DFT results

wurtzite GaN (0001) film sandwiched between short-circuited NiO₂-terminated LaNiO₃(001) electrodes, 8 cation planes thick, cubic perovskite LaNiO3 strained to fit the film, single domain by LDA on r²SCAN+rVV10 geometries (remark: the same calculation in r2SCAN+rVV10 missed its lab check; an electrode reconstructed; an interface reacted; sensitive to spin; includes any change in the interface's bonding) => ΔΦ_B for electrons (P away from electrode − P toward electrode) 0.05 eV
(001)-oriented polar orthorhombic ZrO₂ (space group Pca2_1) between short-circuited titanium-terminated TiN(111) electrodes, 8 cation planes thick, rock-salt TiN strained to fit the film, abrupt single-domain model, polarization counted from cubic fluorite, with 1/2 F added for each outermost cation at its top interface, at the top electrode by PBEsol with a finer k-mesh on r²SCAN+rVV10 geometries (remark: the same calculation in r2SCAN+rVV10 missed its lab check; a band edge is near the Fermi level in r2SCAN+rVV10, so carriers may spill into the film; electrons in the film probably pin an interface's barrier; includes any change in the interface's bonding) => ΔΦ_B for electrons (P away from electrode − P toward electrode) -0.08 eV
a shorted capacitor of polar (Pca21) Hf0.5Zr0.5O2 (001) on Ti-ended TiN(111) and under Ta-ended TaN(111), 8 cation planes thick, ordered alloy, rock-salt TiN and rock-salt TaN strained to fit the film, abrupt single-domain model, polarization counted from cubic fluorite, at the bottom electrode by PBEsol on r²SCAN+rVV10 geometries (remark: the same calculation in r2SCAN+rVV10 missed its lab check; an electrode reconstructed; includes any change in the interface's bonding) => ΔΦ_B for electrons (P away from electrode − P toward electrode) 0.57 eV
shorted capacitor of wurtzite Al0.67Sc0.33N (0001) on Pt(111) and under Hf-ended HfN(111), 8 cation planes thick, ordered alloy with zigzag chains of the rarer cation, fcc Pt and rock-salt HfN strained to fit the film, abrupt single-domain model, at the bottom electrode by PBEsol with a finer k-mesh on r²SCAN+rVV10 geometries (remark: the same calculation in r2SCAN+rVV10 missed its lab check; a band edge may be pinned at the Fermi level; includes any change in the interface's bonding) => ΔΦ_B for electrons (P away from electrode − P toward electrode) -0.57 eV
(001)-oriented polar orthorhombic Hf₀.₅Zr₀.₅O₂ (space group Pca2_1) between short-circuited tantalum-terminated TaN(111) electrodes, 8 cation planes thick, ordered alloy, rock-salt TaN strained to fit the film, abrupt single-domain model, polarization counted from cubic fluorite by PBEsol with a finer k-mesh on r²SCAN+rVV10 geometries (remark: the same calculation in r2SCAN+rVV10 missed its lab check; an electrode reconstructed; includes any change in the interface's bonding) => ΔΦ_B for electrons (P away from electrode − P toward electrode) -0.77 eV
ferroelectric Pca2_1 Hf₀.₅Zr₀.₅O₂(001) film sandwiched between Mo(110) electrodes under short-circuit conditions, 8 cation planes thick, ordered alloy, bcc Mo strained to fit the film, abrupt single-domain model, polarization counted from cubic fluorite, with Al in place of the metal of the electrode's first plane at its top interface, at the bottom electrode by TASK on r²SCAN+rVV10 geometries (remark: the same calculation in r2SCAN+rVV10 missed its lab check; an electrode reconstructed; includes any change in the interface's bonding) => ΔΦ_B for electrons (P away from electrode − P toward electrode) -0.05 eV
(0001)-oriented wurtzite AlN between shorted (111)-oriented platinum electrodes, 8 cation planes thick, fcc Pt strained to fit the film, abrupt single-domain model, with 1/3 N removed for each outermost cation at its top interface, at the bottom electrode by LDA on r²SCAN+rVV10 geometries (remark: the same calculation in r2SCAN+rVV10 missed its lab check; an electrode reconstructed; includes any change in the interface's bonding) => ΔΦ_B for electrons (P away from electrode − P toward electrode) 0.04 eV
(0001)-oriented wurtzite Al₀.₆₇Sc₀.₃₃N between shorted (111)-oriented platinum electrodes, 8 cation planes thick, ordered alloy with zigzag chains of the rarer cation, fcc Pt strained to fit the film, abrupt single-domain model, with Ta in place of the metal of the electrode's first plane at its top interface, at the top electrode by TASK on r²SCAN+rVV10 geometries (remark: the same calculation in r2SCAN+rVV10 missed its lab check; an electrode reconstructed; includes any change in the interface's bonding) => ΔΦ_B for electrons (P away from electrode − P toward electrode) -1.09 eV